Simulation summary

[Hg(SO4)2(H2O)4]²⁻ anion in water, octahedral, singlet, ligand bound by 2 sulfuryl O; ligand, in any protonation state: sulfate by B3LYP-D4/C-PCM with no outer waters → O-H bond distance (most positive H) 0.970 Å, ZPE correction 345.5 kJ/mol, mercury coordination number (CN) 6
Pd [Fm-3m, #225], P trapped at a vacancy, vacancies in equilibrium, under 1 bar each of PH3 and H2, if no compound forms by RPBE on rescaled r2SCAN geometries (remark: not checked against measurements; run without spin, though r2SCAN would give the crystal moments; beyond the dilute limit, so only a formal value) → log10 of the equilibrium concentration of dissolved P in atoms per host atom at 100 °C 13.2, log10 of the equilibrium concentration of dissolved P in atoms per host atom at 400 °C 8.4, log10 of the equilibrium concentration of dissolved P in atoms per host atom at 800 °C 6.3
bilayer of GaSe-type Ga2SSe (S-Ga-Ga-Se from the bottom) on PtSe2 in AbC BccB stacking, sites lettered from the bottom, anions in capitals, strained to a common lattice by rev-vdW-DF2 with spin-orbit coupling (remark: not checked against measurements) → calculated energy gap 1.12 eV
β-Si3N4(0001) surface terminated with 6.0 NH2 and 6.0 NH per nm², band of the symmetric Si-N stretch of N bonded to Hf and two Si (mixed with the Si-N stretch of NH bonded to Hf and Si; one mode per cell) at the reacting site after the step N-H* + N-Hf(NH2)3* → (N)2Hf(NH2)2* + NH3 (earlier: HfCl4 binds at N-H and loses Cl as HCl, then NH3 replaces the grafted group's Cl with NH2, releasing HCl (three times)), 1.5 nm² cell by r2SCAN+rVV10 (remark: such values missed their lab check in r2SCAN+rVV10; the product may have lower forms) → harmonic vibrational wavenumber ν̃ 825 cm^-1
amorphous Ru24W36N40 (a-Ru24W36N40), melt-quenched by DFT (PBEsol) (remark: a learned potential made the glass) → shortest Ru–Ru distance 2.52 Å, minimum Ru–W interatomic distance 2.38 Å, minimum Ru–N interatomic distance 1.91 Å, shortest W–W distance 2.61 Å, minimum W–N interatomic distance 1.84 Å, shortest N–N distance 2.31 Å
bare Co(0001), band of the symmetric Co-O stretch of O bonded to three Co (one mode per cell) at the reacting site after the step MoO2Cl2 → MoOCl2* + O*, 0.8 nm² cell by rev-vdW-DF2 (remark: not checked against measurements; the product may have lower forms) → IIR per cell (E ⊥ surface) 2.3 km/mol
amorphous Ga-Zn oxide (Ga:Zn = 1:2), O atom (neighbours Zn at 1.91 Å (which has 4 O), Ga at 1.95 Å (5 O), Zn at 2.01 Å (4 O), Zn at 2.02 Å (5 O)), defect-free, quenched sample 4 by LAK ΔSCF on r2SCAN geometries (remark: not checked against measurements; a learned potential made the glass) → O 1s binding energy relative to the average for oxygen in the defect-free film -0.54 eV
InMe3 adsorbed on chlorinated α-Al2O3(0001), with 5.1 terminal Cl and 5.1 bridging OH per nm², coverage 0.73 per nm², intact by r2SCAN+rVV10 (remark: at best metastable, as a reacted form is lower in r2SCAN+rVV10) → min. d(In–Cl), adsorbate In to surface Cl 2.98 Å, maximum change in In–C bond length upon adsorption 0.052 Å
dissociation of adsorbed Si2H6 into 2 adsorbed SiH3 on Mo(110) at a Cp precoverage of 2.3 nm⁻², 1.75 nm² cell by harmonic transition-state theory on rev-vdW-DF2 (remark: this method missed its lab check on clean surfaces' barriers; the path may rise further; only an estimate, as no saddle converged) → log10(k_rev/s⁻¹) at 300 °C, per site at unit coverages -22.8
MoBr4(a) + Si(a) → MoBr3(a) + SiBr(a) on Mo5Si3(110) (Si-terminated) by optB88-vdW//rev-vdW-DF2 (remark: this method puts whole depositions too far uphill) → reaction energy at infinite separation of the adsorbed species -1.90 eV
diffusion of the pair of substitutional Cl and a vacancy on Si sites in bulk MnP-type NiSi by RPBE (remark: not checked against measurements) → migration energy barrier 1.27 eV
amorphous InGaZnO4 with 6.9 OH groups/nm², surface Ga atom (bonded to 3 O, and to N of the adsorbate; 1.0 Å below the adsorbate-free surface's top heavy atom) beside the adsorbed product of the step O-H* + Ta(NtBu)(NEt2)3 → O-Ta(NtBu)(NEt2)2* + HNEt2, coverage 0.86 per nm² by r2SCAN+rVV10 (remark: one small patch, and a learned potential made the glass; the surface is metastable, as it has a lower form; the product may have lower forms) → length of the shortest gallium–oxygen bond 1.83 Å, d_max(Ga–O) 1.90 Å, Ga–N(ads) bond length 1.98 Å
Ce-doped polar orthorhombic HfO2 (Pca2₁) with Ce on 6.25% of cation sites, (001) film at +3% biaxial strain, one quasi-random Hf30Ce2O64 cell, uniform polarization reversal with the polar and spacer layers swapping roles by r2SCAN+rVV10 → mean anion displacement relative to the cations 0.479 Å, Z* of an anion averaged over its travel -1.80 e
oxidative addition reaction RhH(CO)3 + H2S → RhH2(SH)(CO)3 in the gas phase by transition-state theory with Eckart tunneling on CCSD(T)//ωB97X-D3(BJ) (remark: the same calculation in ωB97M-V missed its lab check on rates; may be far slower at low pressure; its basis overbinds saddles with such heavy atoms, so the barrier is probably too low) → log10 of the bimolecular rate constant in cm³/(molecule·s) at 100 °C (high-pressure limit) -17.9, log10 of the bimolecular rate constant in cm³/(molecule·s) at 200 °C (high-pressure limit) -17.0, log10 of the bimolecular rate constant in cm³/(molecule·s) at 300 °C (high-pressure limit) -16.3, log10 of the bimolecular rate constant in cm³/(molecule·s) at 400 °C (high-pressure limit) -15.8
monoclinic HfO2(-111) with hydroxyl coverages of 2.3 OH/nm² (terminal) and 2.3 OH/nm² (bridging), reaction O-H* + Cu(hfac)(vtms) → O-Cu(vtms)* + Hhfac (first ligand exchange; vtms = vinyltrimethylsilane), 1.31 nm² cell by r2SCAN+rVV10 → Cu-O bond length of the newly formed bond in the product 1.76 Å
HfAl3 [I4/mmm, #139], stoichiometric crystal, D022 structure by RPBE + transition-state theory with r2SCAN vibrations (remark: the same calculation in r2SCAN missed its lab check on diffusion in compounds; a lower path may exist) → Ea of Al net-transport diffusivity (not tracer) at 300 °C, ⊥ c 2.02 eV, lg(D⊥c/(cm²/s)) of Al, net-transport non-tracer diffusivity, T = 100 °C -29.3, lg(D⊥c/(cm²/s)) of Al, net-transport non-tracer diffusivity, T = 300 °C -19.8, lg(D⊥c/(cm²/s)) of Al, net-transport non-tracer diffusivity, T = 400 °C -17.1